Computed values

formula	space group	system	theory	remark	result
Ta2MnFe7Cd2	Pm	-	DFT-PBEsol	-	magnetic moment 0.95 μB/atom
tau-MnAl	-	Ge_{Mn}, 1 in every 16 substituted	PBEsol+DMFT	-	largest lasting moment of a d shell in the paramagnet 2.756 μB; largest instantaneous moment of a d shell 3.092 μB
Y6Rh5Cu	Cmmm, orthorhombic	-	DFT-PBEsol	-	formation energy -0.71 eV/atom
sulvanite-type Cu3VSe4	-	H_{i}^{×}, 32-site supercell	DFT (LDA)	-	net spin moment of the cell 0.998 μB; largest spin moment on one atom 0.639 μB
Mg2Zn3SSe4	Cm, monoclinic	-	r2SCAN+SOC	doubtful: it includes the strain energy of another functional's geometry	formation energy -1.11 eV/atom
Pt3Ag2(001) slab	I4/mmm, tetragonal	film thickness 10.1 Å	r2SCAN+SOC	-	work function 4.36 eV
KAg3ZrSeS3	R3m, rhombohedral	-	DFT-r2SCAN	-	formation energy -0.92 eV/atom
InGeS3	C2/m, monoclinic	-	MACE-MPA-0+D3(BJ) (machine-learned potential)	-	volume 23.0 Å³/atom
Y3RuAl3Sn2	P31m, trigonal	Vac_{Sn}^{×}, 27-site supercell	rMS-RPBEl	-	density of states within about 0.4 eV of the Fermi level 0.405 states/eV per atom
Na2RuF6	P-31m, trigonal	-	DFT-HSE06	-	largest spin moment on one atom 1.675 μB
Cr2CuAgSbS6	C2, monoclinic	-	DFT (LDA)	doubtful: it includes the strain energy of another functional's geometry	energy of mixing from Cr2Ag2SbS6 and Cr2Cu2SbS6 in the C2/m structure 7.260 meV/atom
olivine-type CoPO4	-	Ir_{Co}, 1 in every 8 substituted	DFT-HSE06	not the ground state; doubtful: the result may owe much to the strain of another method's geometry	computed widest gap near the Fermi level 0.500 eV; computed gap between filled and empty levels 0.306 eV